Computed values

ordered MoS0.25Se1.75 (P3m1), under biaxial strain of +1.6% in the (0001) plane
functional: HSE06@PBE
computed smallest direct gap: 1.402 eV